First-principles data

Al4As3P in P-43m / PBE / hole effective mass m_h* harmonically averaged over directions: 0.265 m0
ordered Al0.25In0.5Ga0.25Te0.25Se0.75 in Cm, No. 8 / LDA / hole effective mass m_h* harmonically averaged over directions: 0.160 m0
ordered Sn0.5Si0.5O2 in Immm, No. 71 / r²SCAN+rVV10 / hole effective mass m_h* harmonically averaged over directions: 1.456 m0
HSi3 in P-3m1, No. 164, two-dimensional structure, 1L nanosheet / GLLB-SC / hole effective mass m_h* harmonically averaged over directions: 0.233 m0
ordered Mg0.5Zn0.5GeO3 in C2/c, No. 15 / PBEsol (remark: doubtful) / hole effective mass m_h* harmonically averaged over directions: 2.349 m0
AlGa3F12 in Im-3m / PBE+D3(BJ) (remark: doubtful) / hole effective mass m_h* harmonically averaged over directions: 3.305 m0
NbMoReS6 in Cm / PBE / hole effective mass m_h* harmonically averaged over directions: 0.853 m0
MgO6PV in Cm, No. 8 / BLYP+U / hole effective mass m_h* harmonically averaged over directions: 4.615 m0 / maximum zone-centre vibrational frequency of the computational cell: 1170 cm^-1